DFT results

formula & space group & case & method & remark & result \\
\hline
PtAl intermetallic & P2$_1$3 & isolated 0.73 nm thick (100) slab, 6 atomic layers, both faces Al/Pt-terminated and cut 0.92 Å above the next Al/Pt layer, 300 K, current along the more conductive in-plane <100> axis & RPBE on rescaled r2SCAN geometries & not checked against measurements & Sharvin conductance per width G$_{Sh}$/W at a Fermi-level offset of -0.2 eV 4.18 G₀/nm; Sharvin conductance per width G$_{Sh}$/W at a Fermi-level offset of -0.1 eV 4.21 G₀/nm; Sharvin conductance per width G$_{Sh}$/W at a Fermi-level offset of +0.1 eV 5.13 G₀/nm; Sharvin conductance per width G$_{Sh}$/W at a Fermi-level offset of +0.2 eV 5.16 G₀/nm \\
InGaZnO$_4$ (amorphous, low density, 4.75 g/cm³) & - & O atom (neighbours Zn at 1.98 Å (which has 4 O), In at 2.05 Å (5 O), In at 2.05 Å (2 O); 3.23 Å from the defect) at an O vacancy holding one H (charge 0; as H on metal; the missing O was bonded to 2 In and 1 Ga; nearest metals Ga at 1.8 Å, In at 2.0 Å, In at 3.0 Å, Zn at 3.1 Å and In at 3.8 Å) & LAK on r2SCAN geometries & not checked against measurements; a learned potential made the glass; this form is never the stable one in HSE06 & isotropic hyperfine interaction constant of the ¹⁷O nucleus -55.5 MHz; principal ¹⁷O hyperfine coupling constant of smallest magnitude -36.1 MHz; principal ¹⁷O hyperfine coupling constant of intermediate magnitude -36.9 MHz; principal ¹⁷O HFCC (largest in magnitude) -93.6 MHz \\
C dangling bond (backed by three Si, a C adatom over a second-layer C) with added H near the interface of SiO2 on the polar faces of 4H-SiC (model 2) & - & 0.4 Å into the amorphous SiO2 from interface 1, the Si face, (0001), of 4H-SiC against SiO2 & HSE06 & one site in one model; a lower structure may be missing; this method missed its lab check & binding energy (positive if bound) relative to interstitial H 7.2 Å into the 4H-SiC (Fermi level at mid-gap of 4H-SiC) 3.56 eV; binding energy (positive if bound) relative to interstitial H 7.2 Å into the 4H-SiC (Fermi level at the CBM of 4H-SiC) 3.57 eV \\
aqueous complex formation ([Fe(CN)(H$_2$O)$_5$]^2+ + CN^- = [Fe(CN)$_2$(H$_2$O)$_4$]^+ + H$_2$O) & - & ligand, in any protonation state: cyanide & r2SCAN-D4/SMD//B3LYP-D4 with 12 explicit outer waters & the same calculation in ωB97M-V/SMD missed its lab check; the method's mean absolute error on like measurements is 1.9 log units; a structure keeps a stray imaginary mode & log10 of the complex formation constant at 25 °C 5.0 \\